the aqueous cleavage of the Sn-O bond of Sn(OH)3-OZn(OH)(H2O)2 (a cluster model of an oxide of In, Ga, Zn or Sn, such as IGZO or ITO) by H2O2 (keeping its O-O bond) (3 further explicit waters, etchant at 1 mol/L, an alternative to the lowest path found, a path on which the metal first binds the new group) was studied in ωB97M-V/SMD//B3LYP-D4 (remark: this method missed its lab check; the metal has fewer neighbors than in many solids, so may react far more easily than its film; the metal may hold too few waters; ωB97M-V's barriers on metals are below measured ones; forms with a further bridge, which can be much lower, were left out), where its ΔG‡ at 25 °C (maximum rise in G from the reactants or any prior minimum) equals 45.6 kJ mol⁻¹.
Within r2SCAN+rVV10, Li-V co-doped h-BN-like AlN (4.17% Li, 4.17% V of cation sites), constrained to be planar (stress-free, one quasi-random Al44Li2V2N48 cell) is found to have an effective coordination of N atoms of 4.6 and a mean bond length around N of 1.941 Å.
Within scalar-relativistic r2SCAN, a single gas-phase pair of neutral V and Se atoms (lowest electronic state found, spin-unrestricted) is found to have a N↑ − N↓ at 0.25 Å separation of 1, a N↑ − N↓ at 0.3 Å separation of 1, a N↑ − N↓ at 0.35 Å separation of 1, a N↑ − N↓ at 0.4 Å separation of 1, a N↑ − N↓ at 0.45 Å separation of 1 and a N↑ − N↓ at 0.5 Å separation of 1.
the dissociative attachment process e + SnHCl$_{3}$ → H⁻ + SnCl$_{3}$ in the gas phase was studied in r2SCAN-D4//ωB97X-D3(BJ) (remark: not checked against measurements), where its thermochemical threshold E$_{th}$(0 K) equals 2.10 eV.
the gas-phase dissociative electron attachment e⁻ + YH(OEt)2 → YH(OEt) + OEt⁻ was studied in r2SCAN-D4//ωB97X-D3(BJ) (remark: not checked against measurements), where its thermochemical threshold E$_{th}$(0 K) equals 3.16 eV.
gaseous Mo(CO)3(PF3)⁻ (doublet, anion of: tricarbonyl(trifluorophosphine)molybdenum) was studied in ωB97X-D3(BJ), where its maximum Hirshfeld spin on an individual carbonyl ligand equals 0.24 and its Hirshfeld spin population on the trifluorophosphine ligand equals -0.01.
SiH2(NHtBu)2 adsorbed on Si(100)-(2×1), with one H on each dimer atom (coverage 0.42 per nm², intact) was studied in HSE06-D3//r2SCAN+rVV10 (remark: not checked against measurements), where its energy of adsorption, negative when adsorption is favorable equals -0.66 eV.
Within LAK on r2SCAN geometries, an O atom (bonded to 1 In, 2 Ga and 1 Zn; 2.18 Å from the defect) at an O vacancy (charge +2; the missing O was bonded to 1 In, 1 Ga and 2 Zn; nearest metals Zn at 1.8 Å, Zn at 1.8 Å, Ga at 2.7 Å, In at 3.0 Å and Zn at 3.0 Å) in amorphous phase of InGaZnO$_{4}$ (3 K/ps quench) (remark: such values missed their lab check; a learned potential made the glass; includes a lasting rearrangement of the glass) is found to have an electric quadrupole coupling constant C_Q of the O-17 nucleus of -3.08 MHz.
ferroelectric t-BaTiO$_{3}$(001) (P4mm) between (001)-oriented platinum plates with no voltage across them (9 cation planes thick, ending in TiO2, fcc Pt strained to fit the film, abrupt single-domain model, polarity named as it started, at the interface that the polarization points away from) was studied in r2SCAN+rVV10 (remark: not checked against measurements; the film lost most of its polarization as it relaxed), where its O(film)–Pt(electrode) contacts per unit interface area equals 12.7 per nm², its shortest distance from a film oxygen atom to an electrode platinum atom equals 2.12 Å, its mean interfacial bond length between film O and electrode Pt equals 2.12 Å, its Ti(film)–Pt(electrode) contacts per unit interface area equals 25.4 per nm², its shortest distance from a film titanium atom to an electrode platinum atom equals 2.87 Å and its mean interfacial bond length between film Ti and electrode Pt equals 2.87 Å.
Within RPBE on r2SCAN geometries, vacancy-mediated migration of molybdenum in trigonal W$_{2}$C (P-31m, trigonal) (on W's site, paired with a vacancy of W) (remark: not checked against measurements; activation energies built on it missed their lab check) is found to have an E$_{m}$ along [001] of 2.79 eV, an upper-bound activation energy for migration in three dimensions of 3.04 eV and an E$_{saddle}$,max (solute hops) − E$_{min}$ (solute–vacancy pair) of 2.53 eV.
An ordered alloy with Si substituting for 1 of 8 Ge atoms in Ge (Fd-3m, cubic) (neutral Ge7Si cell of symmetry P-43m, in shear on (111) along [11-2], other stresses relaxed) was studied in r²SCAN, where its separation of the neighboring germanium atoms pulled apart most when sheared to 17.5% strain equals 2.501 Å, its separation of the neighboring germanium atoms pulled apart most when sheared to 21% strain equals 2.511 Å, its separation of the neighboring germanium atoms pulled apart most when sheared to 24.5% strain equals 2.518 Å, its separation of the neighboring germanium atoms pulled apart most when sheared to 28% strain equals 2.528 Å, its separation of the neighboring germanium atoms pulled apart most when sheared to 29.8% strain equals 2.533 Å and its separation of the neighboring germanium atoms pulled apart most when sheared to 31.5% strain equals 2.540 Å.
gaseous SbCl2(OEt) (name: dichloro(ethoxo)antimony) was studied in PBE0-D3(BJ)//ωB97X-D3(BJ) (remark: not checked against measurements; the ion is at best metastable), where its IP_ad equals 9.50 eV.